InGaZnO4 (amorphous, low density, 5.24 g/cm³), Ga atom (bonded to 4 O; 3.83 Å from the defect) at an O vacancy holding one H (charge -1; as H on metal; the missing O was bonded to 1 In, 1 Ga and 1 Zn; nearest metals Ga at 1.8 Å, Zn at 2.1 Å, In at 2.3 Å, Zn at 2.9 Å and Zn at 3.2 Å); HSE06 on r²SCAN geometries (remark: such values missed their lab check; a learned potential made the glass; it may ionize in a larger cell; metals trap two of the electrons, and in HSE06 such forms are almost never as stable as charge +1); C_Q(⁷¹Ga) 11.6 MHz